When the gas-phase dissociative ionization e⁻ + W(tBu)Cl5 → W(tBu)Cl4 + Cl⁺ + 2 e⁻ is calculated with PBE0-D3(BJ)//ωB97X-D3(BJ) (remark: not checked against measurements), the minimum energy thermochemically required for the reaction at 0 K is 14.88 eV.
When the gas-phase dissociative electron attachment e⁻ + Al(NH2) → Al + NH2⁻ is calculated with CCSD(T)//ωB97X-D3(BJ) (remark: not checked against measurements), the minimum energy thermochemically required for the reaction at 0 K is 3.64 eV.
When the gas-phase dissociative electron attachment e⁻ + MoO(NMe2)2 → MoO(NMe2) + NMe2⁻ is calculated with ωB97M-V//ωB97X-D3(BJ) (remark: not checked against measurements), the minimum energy thermochemically required for the reaction at 0 K is 2.82 eV.
When the gas-phase dissociative electron attachment e⁻ + SiH3(nBu) → SiH2(nBu) + H⁻ is calculated with r2SCAN-D4//ωB97X-D3(BJ) (remark: not checked against measurements), the minimum energy thermochemically required for the reaction at 0 K is 3.07 eV.